Within MACE-MPA-0+D3(BJ) (machine-learned potential), ordered Cd0.5Zn0.5Te(010) (Cm, monoclinic) (t_film = 11.1 Å) is found to have a surface energy per unit area of 0.36 J/m2.
ZrTa2N3(10-10) (P-62m, hexagonal) (t_film = 9.2 Å) was studied in DFT (r2SCAN), where its surface energy per unit area equals 3.02 J/m2.